Crystal	Symmetry	Functional	Mean Bader basin volume (V) [Å³]	Mean Bader basin volume (Ni) [Å³]	Mean Bader basin volume (Pt) [Å³]
V₅Ni₄Pt	#123	r2SCAN meta-GGA	10.2	13.7	17.2